DFT results

* initially bare Cu(111), then modified (added I: 6.1 per nm²), recoil ejection of CuI from the surface, kick along the outward normal to the group CuI as a whole with ligands that it shared with its neighbours, which has 9 Cu-Cu and 2 I-Cu bonds to the surface and whose Cu lies 2.22 Å below the highest atom, 0.66 nm² cell at 0 K, one trajectory after a recoil of 5.973 eV: r²SCAN molecular dynamics largest force drawing CuI back toward the surface 1.48 eV/Å, outward normal displacement Δz of CuI at the force maximum 1.75 Å, polar angle of the CuI flight direction upon escape from the surface 57 deg, E∥ of CuI as it clears the surface 0.34 eV, KE_rot + KE_vib of CuI as it clears the surface 0.02 eV, slab KE as the CuI fragment clears the surface 0.62 eV